compound; method; remark; Θ(O) [ML]
oxygen on Ru(0001) at +2% strain, after 3 L of O2 at 400 K; kinetic Monte Carlo on the mean of r2SCAN and BEEF-vdW; -; 0.26
oxygen left on a one-atom-thick ruthenium overlayer on the (111) face of platinum by an exposure of 30 L to O2 at 200 K; kinetic Monte Carlo on the mean of r2SCAN and BEEF-vdW; -; 0.89
oxygen left on a one-atom-thick rhodium overlayer on the (111) face of iridium by an exposure of 255 L to O2 at 200 K; kinetic Monte Carlo on r2SCAN (VASP); -; 0.49
oxygen on a monolayer of Rh on Pt(111), after 30 L of O2 at 400 K; kinetic Monte Carlo on BEEF-vdW (VASP); -; 0.53
molybdenum (110) surface with adsorbed O from an O2 exposure of 5 × 10⁻⁶ Torr·s at 300 K; kinetic Monte Carlo on BEEF-vdW (VASP); -; 0.65
platinum (111) surface with adsorbed O from an O2 exposure of 1 × 10⁻⁶ Torr·s at 350 K; kinetic Monte Carlo on the mean of r2SCAN and BEEF-vdW; a saddle wasn't confirmed; 0.00
titanium (0001) surface with adsorbed O from an O2 exposure of 870 × 10⁻⁶ Torr·s at 250 K; kinetic Monte Carlo on r2SCAN (VASP); -; 1
tungsten (110) surface with adsorbed O from an O2 exposure of 16.9 × 10⁻⁶ Torr·s at 300 K; kinetic Monte Carlo on r2SCAN (VASP); -; 0.35
oxygen left on a one-atom-thick palladium overlayer on the (111) face of platinum by an exposure of 1 L to O2 at 700 K; kinetic Monte Carlo on BEEF-vdW (VASP); -; 0.00
oxygen on a monolayer of Ru on Re(0001), after 1.37 L of O2 at 350 K; kinetic Monte Carlo on BEEF-vdW (VASP); -; 0.29
oxygen left on a one-atom-thick palladium overlayer on the (0001) face of ruthenium by an exposure of 1 L to O2 at 700 K; kinetic Monte Carlo on the mean of r2SCAN and BEEF-vdW; -; 0.00
oxygen left on a one-atom-thick rhodium overlayer on the (0001) face of ruthenium by an exposure of 100 L to O2 at 300 K; kinetic Monte Carlo on r2SCAN (VASP); -; 0.34
vanadium (110) surface with adsorbed O from an O2 exposure of 100 × 10⁻⁶ Torr·s at 350 K; kinetic Monte Carlo on BEEF-vdW (VASP); -; 1
oxygen on a monolayer of Pt on Ir(111), after 1000 L of O2 at 250 K; kinetic Monte Carlo on r2SCAN (VASP); -; 0.00
aluminum (111) surface with adsorbed O from an O2 exposure of 30 × 10⁻⁶ Torr·s at 450 K; kinetic Monte Carlo on r2SCAN (VASP); -; 0.58
oxygen on Rh(111), after 300 L of O2 at 600 K; kinetic Monte Carlo on BEEF-vdW (VASP); -; 0.46
nickel (111) surface with adsorbed O from an O2 exposure of 100 × 10⁻⁶ Torr·s at 250 K; kinetic Monte Carlo on r2SCAN (VASP); -; 0.43
oxygen on a monolayer of Mo on W(110), after 3 L of O2 at 300 K; kinetic Monte Carlo on the mean of r2SCAN and BEEF-vdW; -; 0.35
oxygen left on a one-atom-thick palladium overlayer on the (111) face of gold by an exposure of 30 L to O2 at 200 K; kinetic Monte Carlo on r2SCAN (VASP); -; 0.22
cobalt (0001) surface with adsorbed O from an O2 exposure of 100 × 10⁻⁶ Torr·s at 250 K; kinetic Monte Carlo on the mean of r2SCAN and BEEF-vdW; a bulk oxide is more stable; 0.34
palladium (111) surface with adsorbed O from an O2 exposure of 300 × 10⁻⁶ Torr·s at 600 K; kinetic Monte Carlo on the mean of r2SCAN and BEEF-vdW; -; 0.15